Calculated properties

crystal  space group  system  functional  remark  result
diamond-cubic germanium  -  Mg at a substitutional site (MgGe), at the measured lattice, charge -1, spin 1/2, about Cs symmetry, nucleus: Mg with 4 Ge at 2.51 to 2.57 Å, part of the defect, 2.57 Å from the atom with the most spin  DD-PBE0 on HSE06 geometries  not fully relaxed; probably depends on the cell's size; sensitive to the k-mesh; the isotropic part lacks core polarization  ²⁵Mg Fermi contact term a_iso 0.52 MHz; b(²⁵Mg) = (A∥ − a)/2 -1.62 MHz
interstitial H in the near-interface region of the Al2O3/Al0.25Ga0.75N(0001) system  -  4.8 Å into amorphous Al2O3 from interface 1, Ga face (0001) of Al0.25Ga0.75N against Al2O3, bonded to 1 O at charge +1 and to 1 Al at charge -1  HSE06 hybrid DFT  one site in one model; the H stays a proton, with its electrons on the stack's own atoms; this method missed its lab check  isotropic Al-27 hyperfine coupling constant of the atom with the largest spin density, charge state 0 387.8 MHz
zinc-blende ZnS  -  Si_i diffusion, path: the lowest for long-range travel, charge 0  r2SCAN meta-GGA  a rival form or path lies close; a doubtful electronic state; not checked against measurements  energy barrier to migration with the cell volume changed hydrostatically by -1.5% 0.570 eV; energy barrier to migration with the cell volume changed hydrostatically by +1.5% 0.601 eV; diffusion barrier with -2% equibiaxial strain applied in the (001) plane (most favourable orientation) 0.615 eV; diffusion barrier with +2% equibiaxial strain applied in the (001) plane (most favourable orientation) 0.641 eV; lowest migration barrier over all orientations with uniaxial stress along [110] giving -1% strain 0.551 eV; lowest migration barrier over all orientations with uniaxial stress along [110] giving +1% strain 0.566 eV
wurtzite Al0.67Sc0.33N with substitutional Zn (8.33% of cations) and substitutional O (8.33% of anions)  -  0 GPa, one Al28Sc16Zn4N44O4 quasirandom supercell, spatially uniform +P to −P switching through P6_3/mmc  r2SCAN meta-GGA  not checked against measurements  polarization reversal barrier 98.4 meV per formula unit; ΔE(reversed − initial), same dopant site occupancy 15.6 meV per formula unit
hexagonal pentatitanium trisilicide (Ti5Si3)  P63/mcm, no. 193  one He atom captured by the Ti monovacancy, lowest-energy Ti site, He coordinated by 8 Ti and 6 Si  r2SCAN meta-GGA  rough, from a coarse k-mesh  relaxation volume ΔV_rel -2.1 Å^3
Ge4SeS3  P-1  Rh on Ge's site, an ordered alloy, on the 2i site with 2 S + 1 Se neighbours at a mean 2.48 Å  DD-RSH-CAM  a lower state may be missing; a further charge may be stable  maximum stable charge state 1 e
Ru(acac)3 on the H-covered Ru(10-15) surface (H coverage 8.9 nm⁻²)  -  1.69 nm² cell, acac: acetylacetonate  rev-vdW-DF2  -  adsorbate net charge from Bader charge analysis -1.41 e; ΔΦ_ads -1.92 eV; highest-frequency harmonic mode of the adsorbate 3112 cm-1
bare (0001)-oriented β-Si3N4 surface  -  N atom (bonded to 2 H and N, and to Si of the surface; donating 2 H bonds to N) of intact adsorbed N2H4, adsorbed at a surface density of 0.67 × 10¹⁴ per cm²  r2SCAN+rVV10  the surface is metastable, as it has a lower form  smallest bond length d(N–H) 1.03 angstrom; maximum bond distance r_max(N–H) 1.05 angstrom; d(N–N) 1.46 angstrom; nitrogen–silicon bond distance to the surface 1.84 angstrom; shortest H···N distance as hydrogen-bond donor 1.79 angstrom; height along the surface normal, measured from the adsorbate-free slab's topmost heavy atom 1.1 angstrom
α-Al2O3 (0001) surface after substituting 2 F for O at 5.1 per square nanometre, starting from the bare surface  -  recoil ejection of AlF from the surface, outward normal recoil of the entire AlF group, E = 7.644 eV (2 Al-O + 2 Al-F bonds to the substrate, Al depth 1.15 Å from the topmost atom), 1.37 nm² lateral cell, 0 K, 1 trajectory  r2SCAN molecular dynamics  may be off, as the trajectory didn't conserve energy well  angle between the AlF3 velocity and the surface normal at the moment of escape 46 deg; lateral center-of-mass kinetic energy of AlF3 upon detachment from the surface 0.24 eV; kinetic energy of AlF3 in its center-of-mass frame as it clears the surface 0.47 eV; slab kinetic energy at the moment of AlF3 escape 0.86 eV; maximum atomic displacement in the slab as the AlF3 clears the surface 0.58 angstrom
a-SiO2 (4.1 OH/nm²)  -  band of the bend of OH bonded to Si (the highest in wavenumber of 3 such; one mode per cell) at the reacting site before the step O-H* + (O)2Hf(C5H5)(NMe2)* → (O)3Hf(C5H5)* + HNMe2 (earlier: HfCp(NMe2)3 binds at O-H and loses NMe2 as HNMe2, then the grafted group loses NMe2 as HNMe2 to another O-H), 1.5 nm² per periodic cell  r2SCAN+rVV10  one small patch, and a learned potential made the glass  participation of the named motion in the band 80 %
gallium zinc oxide (amorphous, 2 Ga per 1 Zn)  -  O atom (neighbours Ga at 1.80 Å (which has 4 O), Ga at 1.87 Å (4 O), Ga at 2.07 Å (5 O)), quenched sample #5, defects: none, rearranged to lower energy, broadening: 1 eV, energy calibration: measured ZnO peak  LAK with a full core hole on r2SCAN geometries  such values missed their lab check; a learned potential made the glass  O K-edge absorption threshold (taken at a cross-section of 0.25 Mb) 532.27 eV; normalized first moment of the O K-edge XAS spectrum over 528–548 eV 538.71 eV; O K-edge NEXAFS peak position (1st of 3) 534.0 eV; E_peak (O K-edge XAS, 2nd of 3 peaks) 536.1 eV; O K-edge XAS peak energy E_peak (3rd of 3) 538.9 eV
hexagonal tungsten carbide (WC)  P-6m2, no. 187  N_i diffusion, N on the C site with that atom kicked out in the ground state, at the highest saddle point for 3D diffusion, where N has 1 C and 1 W neighbors  r2SCAN meta-GGA  rough, from a coarse k-mesh  relaxation volume ΔV_rel 9.1 Å^3
a-InGaZnO (In:Ga:Zn = 2:1:3)  -  O atom (neighbours Ga at 1.89 Å (which has 5 O), In at 2.07 Å (5 O), In at 2.13 Å (6 O)), no defects, quench #4, broadening = 1 eV, energy calibrated to expt. ZnO peak  r2SCAN with half a core hole  such values missed their lab check; a learned potential made the glass  O K-edge absorption threshold (taken at a cross-section of 0.25 Mb) 532.09 eV; normalized first moment of the O K-edge XAS spectrum over 528–548 eV 538.90 eV; O K-edge NEXAFS peak position (1st of 2) 534.3 eV; E_peak (O K-edge XAS, 2nd of 2 peaks) 538.1 eV
P63mc AlN containing 1.3×10²¹ cm⁻³ of B_Al substitutional defects (2.78% of Al sites)  -  neutral impurities periodically arranged on sites of 3m symmetry, cell dimensions from r2SCAN for the undoped crystal  r2SCAN meta-GGA  not checked against measurements  interatomic distance from B averaged over its first nearest neighbors (1NN) 1.687 angstrom; shortest nearest-neighbour bond length at the boron atom 1.653 angstrom; largest distance from B to a nearest neighbor 1.698 angstrom; shift of B away from its nominal lattice site 0.04 angstrom; average first-nearest-neighbor (1NN) distance at the host site prior to substitution 1.891 angstrom
gallium zinc oxide (amorphous, 1 Ga per 1 Zn)  -  O atom (bonded to 1 Ga and 2 Zn at 1.81 to 1.95 Å), pristine, quenched model 5  r2SCAN meta-GGA  such values missed their lab check; a learned potential made the glass  nuclear quadrupole coupling constant C_Q of ¹⁷O 4.89 MHz; η (EFG) 0.48
amorphous In-Ga-Zn oxide (In:Ga:Zn = 1:4:1)  -  Ga atom (bonded to 4 O; 3.40 Å from the defect) at an O vacancy with one H 2.6 Å away (charge -1; as H on metal; the missing O was bonded to 1 In and 2 Ga; the metals nearest to the vacant site are Ga at 1.4 Å, In at 1.9 Å, Ga at 2.1 Å, Zn at 3.1 Å and Ga at 3.4 Å)  r2SCAN meta-GGA  not checked against measurements; a learned potential made the glass; metals trap two of the electrons, and in HSE06 such forms are almost never as stable as charge +1; without the cell's charged background, about 0.2 eV higher per unit of positive charge; with the core hole its sign may differ  initial-state ΔBE(Ga 1s) vs. the Ga mean in the defect-free film -0.26 eV; initial-state ΔBE(Ga 1s) vs. the same atom without the defect -0.11 eV
zircon-type hafnium silicate  -  B-P pair (BSi–PSi), charge -1, spin 1/2, about C1 symmetry, nucleus: O with 1 P at 1.68 Å and 2 Hf at 2.11 to 2.18 Å, 1.68 Å from the atom with the most spin  PBEsol on HSE06 geometries  this charge is never the stable one  a_iso(¹⁷O) -137 MHz; ¹⁷O anisotropic HFCC A_aniso (A∥ = A_iso + 2A_aniso) -24.6 MHz; ¹⁷O quadrupole coupling constant -3.90 MHz; ∫(ρ↑ − ρ↓) dV over the atom's Voronoi cell 0.162 electrons
gaseous Hf(OMe)4(SMe2)⁻  -  doublet, in loosely held pieces, anion of: (dimethyl sulfide)tetramethoxohafnium  ωB97X-D3(BJ)  -  q_Hirshfeld(Hf) 0.70 e; Hirshfeld spin population ρ_spin(Hf) 0.03
wurtzite aluminum nitride  P63mc, no. 186  Be-Hf pair (BeAl–HfAl), C1 geometry, q = +1  HSE06 at r2SCAN's lattice  -  average Be–N bond length over 3 bonds to the defect Be 1.706 angstrom
gas-phase dissociative ionization e⁻ + InCp3 → InCp2⁺ (rearranged) + Cp + 2 e⁻  -  -  r2SCAN-D4//ωB97X-D3(BJ)  not checked against measurements  0 K thermochemical limit for the reaction 8.28 eV
zero-bias MIM junction of FE Hf0.5Zr0.5O2(111) (Pca2_1) with Ru(0001) on both sides  -  6 cation planes thick, ordered alloy, hcp Ru strained to fit the film, abrupt single-domain model, polarization counted from cubic fluorite, with Sr in place of all the outermost cations and 1 O removed for each outermost cation at its top interface, polarized toward the top interface  LDA on r2SCAN+rVV10 geometries  not checked against measurements; rough, as the potential in the film isn't linear  electric field in the film perpendicular to the interfaces (positive in the polarisation direction) 6.5 MV/cm
the gas-phase reaction Hf(CH3O)(MeCp)2(CH3) + HOSiH2OSiH2OH → Hf(OSiH2OSiH2OH)(CH3O)(MeCp)(CH3) + MeCpH  -  path: direct proton transfer from the second OH; second reactant: a molecular model of a pair of neighbouring silanols; surface modeled: silica; MeCpH: 1-methylcyclopentadiene  ωB97X-D3(BJ)  -  ΔS_TS (298 K, 1 bar, singlet, step 1 of 2, vs. separated reactants) -213.9 J/(mol K); zero-point correction to the barrier measured from the separated reactants for step 1 of 2 on the singlet pathway -9.9 kJ/mol
vacancy on the Si site near the interface of the HfO2/SiO2 layers on Si(110)  -  2.7 Å into the Si from interface 4, the lower (110) face of Si against SiO2, at a site bonded to 4 Si  HSE06 hybrid DFT  one site in one model  net spin moment of the cell at charge 0 0.00 Bohr magnetons; shortest distance between Si atoms on opposite sides of the vacancy, charge state 0 2.63 angstrom; max. Hirshfeld spin per atom (Si, q = 0) 0.23 Bohr magnetons
bare TiN(100)  -  N atom (bonded to 2 C and Ta; N-C 1.44 Å, N-Ta 2.06 Å) of intact adsorbed Ta(NMe2)5, coverage 0.86 per nm²  RPBE ΔSCF on r2SCAN+rVV10 geometries  not checked against measurements; the hole is probably overscreened in this small cell; a charge-transfer final state, so the main line may lie higher  core-level N 1s binding-energy shift (relative to N bonded to 2 C and Ta in gaseous Ta(NMe2)5, a mean over 5 such atoms, after adding the adsorbate-free surface's work function) -1.86 eV